First-principles data

DFT-PBEsol predicts that W<sub>2</sub>Si (space group I4/mcm) has a calculated energy gap of 0.00 eV.
PBEsol+DMFT gives VCr<sub>2</sub>Co<sub>6</sub>Al<sub>3</sub> (space group Immm) a calculated energy gap of 0.00 eV.
LMBJ gives Sc<sub>2</sub>AlN<sub>3</sub> (space group C2/m) a calculated energy gap of 1.35 eV.
vdW-DF3-opt1 gives RuAuZn2 (space group P4/mmm) a calculated energy gap of 0.00 eV.